{"compound": "LaRu4Sb12", "space_group": "Im-3", "method": "r²SCAN", "formation energy from the elements [eV atom⁻¹]": -0.41}
{"compound": "HgZn16Be15Te32", "space_group": "I-4m2", "method": "HSEsol", "formation energy from the elements [eV atom⁻¹]": -0.51}